With r²SCAN, we obtain for a Cl-for-C substitution paired with a vanadium-for-Si substitution in 4H-silicon carbide (ground-state configuration in each charge state) (remark: not checked against measurements) a transition level above valence band (+3/+2) of 0.45 eV, a pressure coefficient of the transition level's height above the valence band (+3/+2) of 5 meV/GPa and a pressure coefficient of the transition level's depth below the conduction band (+3/+2) of -3 meV/GPa. With DD-RSH-CAM, we obtain for Re on Zn's site in MgZnSe2 (space group P-4m2) (an ordered alloy) (remark: spin-orbit coupling matters here, and is left out; less sure for a partly filled d or f shell) a transition level above valence band (+3/+2) of 0.44 eV, a transition level below conduction band (+3/+2) of 3.31 eV, a transition level above valence band (+2/+1) of 1.03 eV, a transition level below conduction band (+2/+1) of 2.73 eV, a transition level above valence band (+1/0) of 1.49 eV and a transition level below conduction band (+1/0) of 2.26 eV. With rev-vdW-DF2, we obtain for Sb on Se's site in free-standing monolayer PdSe2 (pentagonal) (remark: such values missed their lab check) a transition level above valence band (+1/0) of -0.24 eV, a transition level below conduction band (+1/0) of 1.63 eV, a transition level relative to the vacuum level (+1/0) of -5.83 eV, a transition level above valence band (0/-1) of 0.78 eV, a transition level below conduction band (0/-1) of 0.61 eV and a transition level relative to the vacuum level (0/-1) of -4.81 eV. Calculations on a Sb_Cd center in ordered Mg0.75Cd0.25Te (space group P-43m, No. 215) (chemically ordered alloy) with HSE (remark: spin-orbit coupling matters here, and is left out; a charge may not be stable; the host's gap may be too narrow) yield a transition level above valence band (+2/+1) of 0.22 eV and a transition level below conduction band (+2/+1) of 2.54 eV. Calculations on a S_O center in rhombohedral barium titanate with DD-RSH-CAM yield a transition level above valence band (+4/+2) of 2.06 eV, a transition level below conduction band (+4/+2) of 3.13 eV, a transition level above valence band (+2/0) of 2.17 eV and a transition level below conduction band (+2/0) of 3.02 eV. Calculations on an Ir_Al center in wurtzite aluminum nitride (overall spin moment 0 μB when the defect charge is +2, 1 μB when it is +1) with HSE yield a transition level above valence band (+2/+1) of 1.59 eV and a transition level below conduction band (+2/+1) of 4.01 eV. Calculations on a Ni_i center in monoclinic hafnium oxide (space group P2_1/c, No. 14) (overall spin moment 0 μB when the defect charge is +2, 1 μB when it is +1) with DD-r2SCAN yield a transition level above valence band (+2/+1) of 3.09 eV and a transition level below conduction band (+2/+1) of 3.49 eV. Calculations on a Si_As center in ordered AlSb0.5As0.5 (space group P-4m2, No. 115) (chemically ordered alloy) with r2SCAN+rVV10 with HSE06 band edges (remark: spin-orbit coupling matters here, and is left out; may be too deep; only probably shallow; this method missed its lab check) yield a transition level above valence band (0/-1) of 0.11 eV and a transition level below conduction band (0/-1) of 1.22 eV. With HISS, we obtain for interstitial H in cubic Y2O3 (space group Ia-3) (net spin 0 μB at charge +1 and 1 μB at charge 0) (remark: one charge is never the lowest (negative U); this method missed its lab check) a transition level above valence band (+1/0) of 5.79 eV and a transition level below conduction band (+1/0) of 0.63 eV. With DD-r2SCAN, we obtain for an Y_In center in bixbyite indium oxide (space group Ia-3, No. 206) (In site with O coordination number 6 and average bond distance 2.19 Å, supercell moment 1 μB for charge +1, 0 μB for charge 0) (remark: the host itself traps this carrier about as well) a transition level above valence band (+1/0) of 0.62 eV and a transition level below conduction band (+1/0) of 2.90 eV. With HSE, we obtain for the (Si_Ga + Zn_Ga) complex in IGZO (space group P2/m, No. 10) (cation-ordered cell, M = 1 μB at charge +1, M = 0 μB at charge 0) a transition level above valence band (+1/0) of 0.32 eV and a transition level below conduction band (+1/0) of 2.70 eV. With DD-r2SCAN, we obtain for the (V_Si + H_i) complex in β-silicon nitride (overall spin moment 0 μB when the defect charge is +1, 1 μB when it is 0, metastable arrangement when it is 0) (remark: the same atoms are lower as another defect) a transition level above valence band (+1/0) of 2.02 eV and a transition level below conduction band (+1/0) of 4.93 eV. Calculations on the (Sn_Ge + V_Ge) complex in diamond-cubic germanium (space group Fd-3m, No. 227) (ground-state configuration in each charge state) with DD-r2SCAN yield a transition level above valence band (-1/-2) of 0.28 eV, a pressure coefficient of the transition level's height above the valence band (-1/-2) of 5 meV/GPa and a pressure coefficient of the transition level's depth below the conduction band (-1/-2) of 43 meV/GPa. Calculations on the (Zn_Al + Zr_Al) complex in corundum (alumina) (ground-state configuration in each charge state) with HSE (remark: its two charges lie on unlike sites or axes; not checked against measurements) yield a transition level above valence band (+1/0) of 0.59 eV, a pressure coefficient of the transition level's height above the valence band (+1/0) of -1 meV/GPa and a pressure coefficient of the transition level's depth below the conduction band (+1/0) of 52 meV/GPa. With r²SCAN, we obtain for a Zn_Zr center in m-zirconia (overall spin moment 1 μB when the defect charge is -1, 0 μB when it is -2) (remark: one charge is never the lowest (negative U); this method missed its lab check) a transition level above valence band (-1/-2) of 0.41 eV and a transition level below conduction band (-1/-2) of 3.74 eV. Calculations on a P_Zn center in ordered Mg0.125Zn0.875Se (space group F-43m, No. 216) (ordered alloy, 24g site, CN = 4 (Se), mean bond 2.46 Å) with G₀W₀@r2SCAN + r2SCAN relaxation energies (remark: a charge may not be stable; the host's gap may be too narrow; not converged with the cell's size; not checked against measurements) yield a transition level above valence band (+2/+1) of 0.55 eV. Calculations on a B_P center in ordered Ga0.25Al0.75P (space group P-43m, No. 215) (chemically ordered alloy) with r2SCAN with HSE06 band edges + a polaron self-interaction correction (remark: may be too deep; a charge may not be stable) yield a transition level above valence band (-1/-2) of 1.25 eV and a transition level below conduction band (-1/-2) of 1.05 eV. Calculations on interstitial Ru in luzonite Ga3AlAs4 (space group P-43m) (an ordered alloy) with DD-RSH-CAM (remark: a lower state may be missing; less sure for a partly filled d or f shell; a charge may not be stable; this method missed its lab check) yield a transition level above valence band (+2/+1) of 0.29 eV and a transition level below conduction band (+2/+1) of 1.60 eV. Calculations on a Hf_Nb center in ferroelectric lithium niobate (space group R3c, No. 161) with DD-RSH-CAM (remark: spin-orbit coupling matters here, and is left out; less sure for a partly filled d or f shell; this method missed its lab check) yield a transition level above valence band (+3/+1) of 1.97 eV, a transition level below conduction band (+3/+1) of 4.22 eV, a transition level above valence band (+1/-1) of 1.99 eV and a transition level below conduction band (+1/-1) of 4.21 eV. With DD-r2SCAN, we obtain for Se on Si's site next to interstitial O in diamond cubic Si (space group Fd-3m) (in its lowest form at each charge) a transition level above valence band (+2/+1) of 0.49 eV, a pressure coefficient of the transition level's height above the valence band (+2/+1) of -2 meV/GPa and a pressure coefficient of the transition level's depth below the conduction band (+2/+1) of -15 meV/GPa. With dielectric-dependent range-separated hybrid r2SCAN, we obtain for an adatom of Ti on free-standing monolayer TiS3 (remark: depends on the cell's size; the same atoms are lower as another defect; such values missed their lab check) a transition level above valence band (+1/0) of 0.76 eV, a transition level below conduction band (+1/0) of 0.74 eV and a transition level relative to the vacuum level (+1/0) of -5.27 eV. With DD-r2SCAN, we obtain for the (Al_Si + Al_Si) complex in alpha-quartz silica (ground-state configuration in each charge state) (remark: not checked against measurements) a transition level above valence band (0/-1) of 2.40 eV, a pressure coefficient of the transition level's height above the valence band (0/-1) of -30 meV/GPa and a pressure coefficient of the transition level's depth below the conduction band (0/-1) of 159 meV/GPa. Calculations on a Pt_i center in Aurivillius-phase strontium bismuth tantalate (space group Cmc2_1, No. 36) with HSE (remark: a lower state may be missing; spin-orbit coupling matters here, and is left out; less sure for a partly filled d or f shell; the host's gap is unsure; this method missed its lab check) yield a transition level above valence band (+4/+2) of 1.32 eV and a transition level below conduction band (+4/+2) of 2.44 eV. With DD-RSH-CAM, we obtain for Zr on Al's site in InAl3As4 (space group P-43m) (an ordered alloy) (remark: less sure for a partly filled d or f shell; a lower state may be missing; this method missed its lab check) a transition level above valence band (+1/0) of 1.38 eV and a transition level below conduction band (+1/0) of 0.88 eV.